Computed values

compound & symmetry & method & bulk modulus K [GPa] \\
\hline
Ba$_2$MgS$_2$I$_2$ & I4/mmm, #139 & DFT (PBEsol) & 36 \\